Calculated properties

Within HSE06//r²SCAN+rVV10, the removal of one surface atom as SiCl(g) on HCl adsorbed on clean Si(100)-p(2×2) with tilted dimers, 1.7 molecules nm⁻² (A = 1.18 nm² per surface cell) (remark: not checked against measurements; an upper bound) is found to have an energy required for removal at the least strongly held site found, any ligands being taken from the surface of 5.94 eV.